[r²SCAN] ScZr5N8 (space group C2/m): net magnetization = 0.00 μ_B/atom
[GGA-PBEsol] Nb5In2Te2 (space group I4/mmm): net magnetization = 0.00 μ_B/atom
[r²SCAN] SrWO4 (space group Cmc21): net magnetization = 0.00 μ_B/atom
[r²SCAN] Ba2PdC4 (space group I4/mmm): net magnetization = 0.00 μ_B/atom
[r²SCAN] AlRuSi14N32 (space group P1): net magnetization = 0.00 μ_B/atom
[r2SCAN+rVV10] Ni12Ge3Te2 (space group I-4m2): net magnetization = 0.00 μ_B/atom
[GGA-PBEsol] Hf6TiN8 (space group Fm-3m): net magnetization = 0.00 μ_B/atom
[r²SCAN] Th2MgZnAs2N2 (space group P-4m2): net magnetization = 0.00 μ_B/atom
[r²SCAN] BaHf6Ta2Sb4S24 (space group P1): net magnetization = 0.00 μ_B/atom
[r2SCAN+rVV10] B3ON2F (space group Pnnm): net magnetization = 0.00 μ_B/atom
[r2SCAN+U] Sr3Ca3Mn5TiO18 (space group I-4): net magnetization = 0.10 μ_B/atom
[r2SCAN+rVV10] Mg2InSbO6 (space group R3): net magnetization = 0.00 μ_B/atom
[r²SCAN] WCo5 (space group P63/mmc): net magnetization = 0.87 μ_B/atom
[r²SCAN] ScAlGeO5 (space group Pbam): net magnetization = 0.00 μ_B/atom
[r2SCAN+rVV10] CsCaGeTe3 (space group P-31m): net magnetization = 0.00 μ_B/atom
[HSE06+D3] (NO2)8(PBrF5)(PF6)7 (space group Amm2): net magnetization = 0.00 μ_B/atom
[r²SCAN] La2Nb2C3 (space group P21/m): net magnetization = 0.00 μ_B/atom
[r2SCAN+rVV10] TaFeP (space group Pnma): net magnetization = 0.00 μ_B/atom
[r2SCAN+rVV10] Zr2In5Te2 (space group I4/mmm): net magnetization = 0.00 μ_B/atom
[HSE06+D3] W2Mo7Se5S61 (space group P1): net magnetization = 0.00 μ_B/atom
[r²SCAN] scheelite-type GdVO4: net magnetization = 0.00 μ_B/atom
[r²SCAN] Co3NiCu8 (space group P3m1) (remark: the magnetic order is undecided): net magnetization = 0.52 μ_B/atom
[r²SCAN] Hf4O7(CO3) (space group P-1): net magnetization = 0.00 μ_B/atom
[r2SCAN+rVV10] Sn3GeS8 (space group P-3m1): net magnetization = 0.00 μ_B/atom
[r²SCAN] Ag3In (space group P63/mmc): net magnetization = 0.00 μ_B/atom
[r2SCAN+rVV10] Ge5O(AsO4)6 (space group R-3): net magnetization = 0.00 μ_B/atom
[r²SCAN] KSr2Ir6Si2As4 (space group I4/mmm): net magnetization = 0.00 μ_B/atom
[r²SCAN] Lu3Au3Sb4 (space group I-43d): net magnetization = 0.00 μ_B/atom
[r²SCAN] Na2Ca(O2)2 (space group C2/c): net magnetization = 0.00 μ_B/atom
[r²SCAN] NaSr6Nb16O32 (space group Pmm2): net magnetization = 0.00 μ_B/atom
[r2SCAN+rVV10] Li2CdSiS4 (space group I-42m): net magnetization = 0.00 μ_B/atom
[r²SCAN] CaZr3ON3 (space group Pm-3m): net magnetization = 0.00 μ_B/atom